DFT results

PBEsol+SOC run on (110) IrMnNbRu surface (space group #216), film 4.4 angstroms in thickness finished: vacuum work function = 4.5 eV
HSE run on (001) Bi5Sn2Sr4 surface (space group #10), film 9.9 angstroms in thickness finished: vacuum work function = 3.7 eV